Computed values

Q: What does GGA-PBEsol give for polar orthorhombic ZrO<sub>2</sub>?
A: The energy relative to the fluorite structure is -29.66 meV/atom.

Q: What does PW91 give for ferroelectric orthorhombic HfO<sub>2</sub> (remark: doubtful: it includes the strain energy of another functional's geometry)?
A: The energy relative to the fluorite structure is -54.19 meV/atom.